monoclinic S2Se2SnZr (space group P2/m, No. 10), sheet, 2 ML by PBE+D3(BJ) -> cleaving energy 0.39 J/m^2
monoclinic CdCl4Mg (space group C2/m, No. 12), sheet, 2 ML by PBE+D3(BJ) -> cleaving energy 0.20 J/m^2